{"compound": "monoclinic As2Cs3In", "space_group": "P21/c", "method": "r2SCAN+rVV10", "D_calc [g cm⁻³]": 4.48, "E_hull (compound itself excluded from the hull) [meV atom⁻¹]": 23, "E_coh [eV atom⁻¹]": 2.46}
{"compound": "Be5ZnAs2Se3", "space_group": "Imm2", "method": "r2SCAN+rVV10", "D_calc [g cm⁻³]": 4.45, "E_hull (compound itself excluded from the hull) [meV atom⁻¹]": 47, "E_coh [eV atom⁻¹]": 3.77}
{"compound": "monoclinic Au5Si3", "space_group": "C2/m", "method": "r2SCAN meta-GGA", "D_calc [g cm⁻³]": 12.03, "E_hull (compound itself excluded from the hull) [meV atom⁻¹]": 63, "E_coh [eV atom⁻¹]": 3.82, "DOS at the Fermi level [per eV per atom]": 0.24}
{"compound": "Gd2Po4O11", "space_group": "C2/c", "method": "r2SCAN meta-GGA", "D_calc [g cm⁻³]": 8.99, "E_coh [eV atom⁻¹]": 4.68}
{"compound": "trigonal Cu2LiP3S3Si3", "space_group": "P31m", "method": "r2SCAN meta-GGA", "D_calc [g cm⁻³]": 3.13, "E_hull (compound itself excluded from the hull) [meV atom⁻¹]": 42, "E_coh [eV atom⁻¹]": 4.07}
{"compound": "rhombohedral HTc3", "space_group": "R-3c", "method": "r2SCAN meta-GGA", "D_calc [g cm⁻³]": 11.00, "E_hull (compound itself excluded from the hull) [meV atom⁻¹]": 25, "E_coh [eV atom⁻¹]": 5.32, "DOS at the Fermi level [per eV per atom]": 0.64}
{"compound": "Sc2ON", "space_group": "P4/mmm", "method": "r2SCAN meta-GGA", "D_calc [g cm⁻³]": 4.48, "E_coh [eV atom⁻¹]": 6.65, "DOS at the Fermi level [per eV per atom]": 0.254}
{"compound": "Hf2NiPdGe2", "space_group": "P-4m2", "method": "r2SCAN meta-GGA", "D_calc [g cm⁻³]": 10.45, "E_hull (compound itself excluded from the hull) [meV atom⁻¹]": 52, "E_coh [eV atom⁻¹]": 5.65}
{"compound": "Y3Sc2Al3O12", "space_group": "Ia-3d", "method": "r2SCAN meta-GGA", "D_calc [g cm⁻³]": 4.46, "E_hull (compound itself excluded from the hull) [meV atom⁻¹]": -14, "E_coh [eV atom⁻¹]": 6.97}
{"compound": "trigonal As6HfTa4W", "space_group": "P3m1", "method": "r2SCAN meta-GGA", "D_calc [g cm⁻³]": 12.16, "E_hull (compound itself excluded from the hull) [meV atom⁻¹]": 56, "E_coh [eV atom⁻¹]": 5.87, "DOS at the Fermi level [per eV per atom]": 0.20}
{"compound": "cubic H6RuScZn", "space_group": "F-43m", "method": "r2SCAN meta-GGA", "D_calc [g cm⁻³]": 5.12, "E_hull (compound itself excluded from the hull) [meV atom⁻¹]": 75, "E_coh [eV atom⁻¹]": 3.11, "DOS at the Fermi level [per eV per atom]": 0.45}
{"compound": "tetragonal Cu9SrZn4", "space_group": "I4/mcm", "method": "r2SCAN meta-GGA", "D_calc [g cm⁻³]": 7.67, "E_hull (compound itself excluded from the hull) [meV atom⁻¹]": -5, "E_coh [eV atom⁻¹]": 3.17, "DOS at the Fermi level [per eV per atom]": 0.33}